First-principles data

RbHgZnF6 (space group P4_2/mmc, no. 131) by r2SCAN, from the Fermi surface => mean plasma frequency 2.66 eV
Ta2In2CS2 (space group R-3m, no. 166) by r2SCAN, from the Fermi surface => mean plasma frequency 5.75 eV
AgGa3 (space group Pm-3m, no. 221) by r2SCAN, from the Fermi surface => mean plasma frequency 10.49 eV
Pb5Bi3 (space group Cmmm, no. 65) by r2SCAN+rVV10, from the Fermi surface => mean plasma frequency 6.85 eV
MgCu4Sn (space group F-43m) by r2SCAN, from the Fermi surface => mean plasma frequency 4.27 eV
IrGe2 (space group Cmce, no. 64) by r2SCAN+rVV10, from the Fermi surface => mean plasma frequency 5.06 eV
Cu3Sn (space group P6_3/mmc, no. 194) by r2SCAN+rVV10, from the Fermi surface => mean plasma frequency 7.34 eV
Sn5Sb6 (space group R-3m) by r2SCAN, from the Fermi surface => mean plasma frequency 5.44 eV
SnSb4As3 (space group R3m, no. 160) by r2SCAN, from the Fermi surface => mean plasma frequency 2.99 eV
OsGe2 (space group C2/m) by r2SCAN, from the Fermi surface => mean plasma frequency 0.77 eV
Mg3Au4Zn (space group P4/mmm, no. 123) by r2SCAN, from the Fermi surface => mean plasma frequency 7.94 eV
Cs6NiAs2 (space group Cmcm) by r2SCAN, from the Fermi surface => mean plasma frequency 1.76 eV